DFT results

| Crystal | Symmetry | System | Functional | Result |
|---|---|---|---|---|
| Y3ZrP4 | Cmmm | - | DFT-r2SCAN | bulk modulus B_0 103 GPa |
| orthorhombic Ga2ZnPt2PdZr3 | Amm2 | - | DFT-r2SCAN | Zr-4d N(E_F) per eV per Zr atom 0.49; Pd-4d N(E_F) per eV per Pd atom 0.11; Pt-5d N(E_F) per eV per Pt atom 0.14; Zn-3d N(E_F) per eV per Zn atom 0.006; Ga-4s N(E_F) per eV per Ga atom 0.021; Ga-4p N(E_F) per eV per Ga atom 0.24 |
| monoclinic LiCm2RuO6 | P21/c | - | DFT-r2SCAN | electron band mass 1.90 m_e |
| cubic ThFr2Br6 | Fm-3m | - | DFT-HSE06 | theoretical min. direct gap 5.30 eV; theoretical band-gap energy (incl. SOC) 5.13 eV; theoretical lowest direct energy gap with spin–orbit effects 5.13 eV |
| MgIn2Sn2 | P4/mbm | 119Sn Mössbauer spectrum | DFT-r2SCAN | isomeric shift of Sn referred to CaSnO3 or SnO2 2.46 mm/s; quadrupolar splitting for Sn 0.78 mm/s; main component V_zz of the EFG tensor at Sn -9.27 ×10²¹ V/m²; tin electric field gradient (EFG) asymmetry parameter 0.26 |
| LaRu2AlC | Cmcm | - | DFT-r2SCAN | D(E_F) 0.80 per eV per atom |
| CoSb2S2O4F12 | P-1 | - | DFT-HSE06 | maximum absolute site-projected moment within Co spheres 2.66 Bohr magnetons |
| trigonal Cr2InTlO8 | P-3m1 | - | DFT-r2SCAN | volume 17 Å3/atom |
| orthorhombic SnB2S4 | Cccm | - | DFT-HSE06 | theoretical min. direct gap 2.49 eV; theoretical band-gap energy (incl. SOC) 2.32 eV; theoretical lowest direct energy gap with spin–orbit effects 2.45 eV |
| tetragonal Al2Ru2LaB | P4/mmm | - | DFT-r2SCAN | main component V_zz of the EFG tensor at B 1.65 ×10²¹ V/m²; boron electric field gradient (EFG) asymmetry parameter 0.00; B quadrupolar coupling constant C_Q (absolute value) 1.62 MHz; highest nuclear quadrupole resonance frequency of boron 0.811 MHz |
| tetragonal AlGa4Cu3Y2 | P-4m2 | - | DFT-r2SCAN | reflectance at 450 nm 48 %; reflectance at 550 nm 52 %; reflectance at 633 nm 50 %; reflectance at 650 nm 49 % |
| hexagonal SnCaLi | P-6m2 | - | DFT-r2SCAN | elastic stiffness C11 79.8 GPa; elastic stiffness C12 22.0 GPa; elastic stiffness C13 14.5 GPa; elastic stiffness C33 60.2 GPa; elastic stiffness C44 29.4 GPa |
| trigonal Hf8C3P2N3 | P-3m1 | - | DFT-r2SCAN | DOS at E_F with SOC 0.19 per eV per atom; E_coh (SOC) 7.19 eV per atom |
| tetragonal Ga2IrZr2 | P4/mnc | - | DFT-r2SCAN | Im ε_inter at ħω = 3 eV 17; Im ε_inter at ħω = 5 eV 10 |
| monoclinic Pt2CaGe2 | C2/m | - | DFT-r2SCAN | wavelength of the dip in R(λ) 420 nm; dip reflectivity R_dip 37 % |
| monoclinic Pt5Rh | C2/m | - | DFT-r2SCAN | Rh-4d N(E_F) per eV per Rh atom 1.58; Pt-5d N(E_F) per eV per Pt atom 1.11 |